Crystal  Symmetry  System  Theory  Remark  Result
tetragonal Ta-Ni compound TaNi2  #139  pressure: 15 GPa  r²SCAN  -  DOS within ~0.2 eV of EF 0.384 states/eV per atom; mean Fermi velocity ⟨vF⟩ 4.632 10⁵ m/s
tetragonal ordered Ba0.5Ca0.5MnO3  #123  ε_biax = +1% in the (001) plane  GGA-PBE  not the ground state  highest spin moment of any atom 2.444 Bohr magnetons; E_strain 2.147 meV atom⁻¹; mean biaxial stress (tension positive) 2.822 GPa
rhombohedral Al2NP  #160  -  GGA-PBE  -  E_form -0.68 eV per atom
rock-salt TiC  #225  -  LAK  without LO-TO splitting  ω_max(Γ) 548 1/cm
orthorhombic InGa2PAs2  #44  ε_biax = -2% in the (001) plane  GGA-PBEsol  -  a 3.956 Å; length of lattice vector b 3.972 Å; c 17.58 Å; theoretical density 5.229 g/cm^3; nearest-neighbor distance averaged over all atoms 2.430 Å; d_min(Ga–first shell) 2.374 Å
delta′-NbN  #194  ε_biax = +0.5% in the (0001) plane  PET-OMat-S (machine-learned potential)  without LO-TO splitting  ω_max(Γ) 641 1/cm
monoclinic palladium platinum silicide (PdPt3Si4)  #6  -  revPBE  -  E_form -0.57 eV per atom
hexagonal NbMo2CN2  #187  ε_biax = -1% in the (11-20) plane  GGA-PBEsol  -  V/N 10.1 Å^3/atom
TaPtAs2Br2  Pm  -0.5% uniaxial strain along [010]  PBE+D3(BJ)  -  V/N 22.2 Å^3/atom
monoclinic scandium yttrium aluminum nitride (Sc3YAl2N6)  #12  -  MACE-MPA-0 (machine-learned potential)  -  lowest zone-centre optic mode frequency (negative when imaginary) -223.9 1/cm
monoclinic ordered Hf0.5Ti0.5S2  #7  -  GGA-PBE  -  a 6.038 Å; length of lattice vector b 5.973 Å; c 6.246 Å; theoretical density 5.229 g/cm^3; nearest-neighbor distance averaged over all atoms 2.446 Å; β angle of the conventional unit cell 90.64 degrees
trigonal ordered In0.5Ga0.5As  #156  -  PET-MAD-S 1.6 (machine-learned potential)  -  V/N 25.7 Å^3/atom
orthorhombic Tb-Ni-Ga compound Tb6Ni2Ga  #71  -  GGA-PBE  -  E_form -0.35 eV per atom
orthorhombic TaMoGeSi3  #38  -  PET-OMat-S (machine-learned potential)  -  lowest zone-centre optic mode frequency (negative when imaginary) 136.7 1/cm
monoclinic ordered Mg0.125Zn0.875O  #6  -  GGA-PBE  -  V/N 12.4 Å^3/atom
monoclinic iridium platinum silicide (IrPtSi2)  #11  ε_biax = -1.2% in the (001) plane  PET-OMat-S (machine-learned potential)  -  V/N 14.7 Å^3/atom